First-principles data

Compound; Symmetry; Functional; Remark; Highest-frequency Γ mode without LO–TO splitting [1/cm]
ZnHfO3; R3c; r2SCAN+D3(BJ)-ATM; without LO-TO splitting; 763